DFT results

CdF2, sheet, +1% biaxial strain in its plane by HSE06 hybrid DFT => calculated bandgap 5.9 eV